First-principles data

Zr_B in BN [F-43m] (defect charge of +1) was studied in DFT (r2SCAN), where its on-site force constant of Zr (in any direction) equals 41.6 eV/Å².
Within HSE06 on r²SCAN geometries, an O atom (bonded to 3 Ga; 2.80 Å from the defect) at interstitial H (charge +1; as a hydroxyl; nearest metals Ga at 2.3 Å, Ga at 2.6 Å, Ga at 2.7 Å, Ga at 2.8 Å and Ga at 2.9 Å) in amorphous Ga2O3 (remark: such values missed their lab check; a learned potential made the glass; includes a lasting rearrangement of the glass) is found to have a quadrupole coupling C_Q of ¹⁷O of 6.53 MHz.
Within r²SCAN+rVV10//rev-vdW-DF2, the decomposition of surface-bound CH₃CCH to surface-bound CH₃CC and hydrogen adatom on Ru(0001) (remark: not checked against measurements) is found to have a reaction energy (each species adsorbed separately) of -0.20 eV.
Within rev-vdW-DF2, MoF adsorbed on the Mo(111) surface (remark: this method missed its lab check) is found to have a formation energy (against Mo(s), HF(g) and H2(g)) of -1.57 eV.
an O vacancy in amorphous In-Ga-Zn oxide (In:Ga:Zn = 2:3:1) (mean over sites, Fermi level at the conduction band minimum, against ½O2) was studied in DFT (r2SCAN) (remark: a learned potential made the glass; not checked against measurements), where its formation energy (charge +2) equals 3.19 eV.
Within DFT-PBEsol, nonpolar layered hexagonal AlN in which the layers are held flat, zinc substitutes for 6.25% of the cations and 2.08% of the nitrogen sites are left empty to compensate (σ = 0, single SQS configuration, Al₄₅Zn₃N₄₇) (remark: not checked against measurements) is found to have a lattice constant a of 3.316 Å and a lattice constant c of 4.164 Å.
the gas-phase reaction Mo2Cl8 → 2 MoCl4 was studied in r²SCAN-D4//PBE0-D3(BJ) (remark: not checked against measurements; a ground state's spin is unsure), where its dissociation enthalpy at 298 K equals 39.1 kJ/mol.
interfacial F in the Cu(111)/N-TiN(111) coincidence interface (N-terminated TiN) (most compressed Cu site substituted (one solute per 0.66 nm²), 4:3 commensurate cells, misorientation 30°, TiN strains -2.4% and -2.4%) was studied in DFT (r2SCAN) (remark: not checked against measurements; an idealized interface, with no sites tried inside the TiN), where its segregation energy from a substitutional site in bulk Cu (negative if bound) equals -0.49 eV.